When CrGaAg2F8 in Cmmm, no. 65 is calculated with r2SCAN+U, the field gradient Vzz (Cr) is -6.70 ×10²¹ V/m², the field gradient's asymmetry (Cr) is 0.37, the quadrupole coupling size (Cr) is 24.3 MHz and the highest NQR line (Cr) is 12.4 MHz.

When Sc4GeS3 in I4/mmm is calculated with DFT-r2SCAN, the interband ε2 (0.5 eV) is 14, the interband ε2 (0.75 eV) is 7.4, the interband ε2 (1 eV) is 3.3, the interband ε2 (1.25 eV) is 5.2, the interband ε2 (1.5 eV) is 5.1 and the interband ε2 (2 eV) is 8.0.

We ran DFT-r2SCAN on W4Al11 in P-1 and found that its elastic constant (C11) is 272 GPa, its elastic constant (C12) is 46.2 GPa, its elastic constant (C13) is 86.5 GPa, its elastic constant (C22) is 299 GPa, its elastic constant (C23) is 77.6 GPa and its elastic constant (C33) is 284 GPa.

When HfGaRbSe3 in P21/m, no. 11 is calculated with r2SCAN+rVV10, the computed band gap is 0.22 eV.